Calculated properties

We ran DFT (r2SCAN) on an O atom (bonded to 3 In; 2.87 Å from the defect) at an O vacancy (charge 0; the missing O was bonded to 3 In; nearest metals In at 1.8 Å, In at 1.9 Å, In at 2.2 Å, Zn at 3.4 Å and Zn at 3.5 Å) in amorphous In-Zn-O with In:Zn = 5:1 (remark: not checked against measurements; a learned potential made the glass; it may ionize in a larger cell; includes a lasting rearrangement of the glass; with the core hole its sign may differ) and found that its initial-state O 1s core-level shift (CLS) from the mean O binding energy in the defect-free film is 0.24 eV and its initial-state chemical shift of the O 1s XPS binding energy from the same atom's defect-free value is 0.00 eV.